Simulation summary

Q: What does DFT-LDA give for Ca₄BaO₅ in #12?
A: The ΔE_f is -3.17 eV per atom.

Q: What does PET-OMAD-S (machine-learned potential) give for Ba2CuSi in R3m?
A: The ΔE_f is -0.29 eV per atom.

Q: What does r2SCAN meta-GGA give for InMg₇ in #225?
A: The ΔE_f is -0.03 eV per atom.

Q: What does DFT-LDA give for HgCd₄SeTe₄ in #119?
A: The ΔE_f is -0.34 eV per atom.

Task: estimate the r2SCAN meta-GGA result for Nb3Co2Ga3 in P-62m.
Answer: ΔE_f -0.27 eV per atom

Q: What does HSE06 hybrid DFT give for SnWS₂Se₂ in #160 (remark: doubtful: it includes the strain energy of another functional's geometry)?
A: The ΔE_f is -0.29 eV per atom.

Task: estimate the r2SCAN+SOC result for ZnCu₂Hf in #123.
Answer: ΔE_f 0.00 eV per atom

Task: estimate the AM05 result for AlIn₄As₄Sb in #160 (remark: doubtful: it includes the strain energy of another functional's geometry).
Answer: ΔE_f -0.20 eV per atom

Task: estimate the r2SCAN meta-GGA result for ZnAsS in Pmn21.
Answer: ΔE_f -0.25 eV per atom

Task: estimate the optB88-vdW result for PbCdO₃ in #148.
Answer: ΔE_f -1.20 eV per atom

Task: estimate the DFT-LDA result for KIF6 in R-3 (remark: doubtful: it includes the strain energy of another functional's geometry).
Answer: ΔE_f -2.21 eV per atom

Q: What does HSE06 hybrid DFT give for SnLa₆SiC₂ in #225?
A: The ΔE_f is -0.46 eV per atom.